Simulation summary

At the r2SCAN meta-GGA level, substitutional Ge on the Al site complexed with a H interstitial in wurtzite AlN [#186] (most favourable atomic arrangement for each defect charge) (remark: the pair may not be bound; not checked against measurements) shows a lowest principal value of the defect elastic dipole, q = -2, Fermi energy at the valence-band maximum (expansion positive) of 11.6 eV, an intermediate principal value of the force dipole tensor (elastic dipole, positive for dilation of the crystal) in the -2 charge state, EF at the valence band top of 20.0 eV and a largest elastic dipole eigenvalue at charge -2, Fermi energy at the valence-band maximum (positive if the lattice expands) of 23.9 eV.
According to r2SCAN+rVV10, In-doped layered hexagonal Al₀.₈₃Sc₀.₁₇N (16.7% of cation sites, layers held flat) (zero stress, one Al₃₂Sc₈In₈N₄₈ special quasirandom structure (SQS)) has an effective coordination number of nitrogen of 4.3 and an average bond length of N of 2.011 Å.
At the HSE06 hybrid DFT level, interstitial Co in diamond cubic Si [Fd-3m] (charge +1, spin 1, about Td symmetry, nucleus: Si with 4 Si at 2.35 to 2.36 Å, 4.78 Å from the atom with the most spin, mean of 4 alike) (remark: the isotropic part lacks core polarization) shows a ²⁹Si A-tensor principal component of least magnitude of 2.57 MHz, a middle principal silicon-29 HFC value by magnitude of 2.57 MHz and a ²⁹Si principal hyperfine coupling constant of largest magnitude of 2.69 MHz.
At the r2SCAN meta-GGA level, titanium at a Σ3 (112)[1-10] symmetrical tilt grain boundary in face-centered cubic aluminum (substitutional at Al site, 1.28 solute atoms/nm²) (remark: the solute changed the boundary's structure) shows a shortest Ti-Al contact of 2.72 Å and an expansion normal to the boundary relative to the clean boundary of -0.17 Å.
According to HSE06 hybrid DFT, wurtzite AlN with 8.33% Ca and 8.33% Sn on the cation sublattice (no applied stress, one SQS realization with cell contents Al₄₀Ca₄Sn₄N₄₈, uniformly poled (one domain)) (remark: not checked against measurements) has an e33 piezoelectric coefficient of 1.51 C/m², an e31 piezoelectric coefficient of -0.61 C/m², an e15 piezoelectric coefficient of -0.38 C/m² and a clamped-film piezoelectric coefficient e31,f of -1.14 C/m².
According to r2SCAN meta-GGA, an O atom (bonded to 1 In and 2 Ga; 3.11 Å from the defect) at interstitial H (charge +1; as a hydroxyl; nearest metals Ga at 2.4 Å, In at 2.7 Å, Ga at 2.8 Å, Ga at 3.0 Å and In at 3.2 Å) in amorphous In-Ga mixed oxide with a molar In-to-Ga ratio of 2:1 (remark: not checked against measurements; a learned potential made the glass; without the cell's charged background, about 0.2 eV higher per unit of positive charge; with the core hole its sign may differ) has an O 1s binding energy shift in the initial-state approximation, relative to the O mean in the pristine film of -0.24 eV and an O 1s BE shift (initial state only, same atom, defective minus pristine) of 0.23 eV.
According to r2SCAN-D4//ωB97X-D3(BJ), dissociative ionization of gas-phase MoO(OH) by electron impact to give Mo(OH)⁺ + O + 2e⁻ (remark: not checked against measurements) has a 0 K thermochemical threshold energy of 14.44 eV.
At the RPBE//rev-vdW-DF2 level, the bond-breaking step RuO₂* → RuO* + oxygen adatom on ruthenium (0001) with a preadsorbed CO density of 3.9 nm⁻² (lateral cell area: 1.02 nm²) shows a reaction barrier measured from the adsorbed reactant of 0.61 eV and a reverse barrier referenced to the products adsorbed separately of 0.79 eV.
At the B3LYP-D4/C-PCM level, the intermediate in the aqueous cleavage of the B-F bond of [B(OH)F2-F]⁻ by acid hydrolysis with H3O⁺ (3 further explicit waters, etchant at 1 mol/L, dissociative path; at this point: with the bond broken and nothing in its place) shows a length of the B–F bond to the leaving group of 2.514 Å.
According to r2SCAN+rVV10, NbCl5 adsorbed on bare TiN(100) (coverage 0.86 per nm², intact) has a minimum Cl-Ti distance between adsorbate Cl and surface Ti of 2.44 Å, a minimum Nb-N distance between adsorbate Nb and surface N of 2.18 Å and a largest Δd(Nb-Cl) on adsorption of 0.211 Å.
According to LAK + Landauer transport, interstitial C at the (113) twin boundary of C54-TiSi₂ (2.79 solute atoms per nm², with a the shortest axis and c the longest) (remark: the same calculation in r2SCAN missed its lab check on pure metals' clean boundaries; may not be converged) has a segregation-induced change in GB specific resistance of 0.27 fΩ m², an AR of 1.93 fΩ m², a 1 − T̄ (T̄ = mean electron transmission probability) of 53.8 % and a specific Landauer conductance (per unit area) of 0.2792 ×10¹⁵ S/m².
According to rev-vdW-DF2, the reaction CoI2* → CoI* + I* on Al/Co-terminated CoAl(110) (remark: this method missed its lab check) has a reaction barrier measured from the adsorbed reactant of 0.41 eV.
According to RPBE//rev-vdW-DF2, the reaction SiH3CH2CHCH2* → SiH2CH2CHCH2* + H* on Si-terminated IrSi(011) (axes b < a < c) (remark: a pose with a barely broken bond is lower; it probably has a faster way to split) has a reaction barrier measured from the adsorbed reactant of 0.47 eV.
At the B2GP-PLYP-D3(BJ)//ωB97X-D3(BJ) level, the gas-phase dissociation AsCl2(SH) → AsCl(SH) + Cl (remark: not checked against measurements) shows an energy required to break the bond at T = 0 K of 3.09 eV.
According to ωB97M-V/SMD//B3LYP-D4 with no outer waters, the aqueous equilibrium [Ru(H2O)6]³⁺ + CH4N2S ⇌ [Ru(CH4N2S)(H2O)5]³⁺ + H2O (ligand, in any protonation state: thiourea) (remark: this method missed its lab check; the method's mean absolute error on like measurements is 8.1 log units) has a log10 of the complex formation constant at 25 °C of 8.9 and a standard Gibbs free energy of reaction at 25 °C of -50.9 kJ mol⁻¹.
According to r2SCAN meta-GGA, an O atom (bonded to 2 In and 1 Ga; 3.56 Å from the defect) at interstitial H (charge +1; as a hydroxyl; nearest metals Ga at 2.6 Å, In at 2.6 Å, Ga at 2.7 Å, In at 2.8 Å and In at 3.0 Å) in amorphous In-Ga-Zn oxide (In:Ga:Zn = 2:3:1) (remark: such values missed their lab check; a learned potential made the glass) has a C_Q(¹⁷O) of 5.29 MHz and a η (EFG) of 0.56.